Calculated properties

We ran DFT-r2SCAN on the BaNb$_8$O$_{14}$(110) surface (No. 55) (Ba$_2$O$_2$-terminated, with Nb beneath, from the bulk band edges) and found that its E$_{vac}$ − E$_{VBM}$ is 2.87 eV.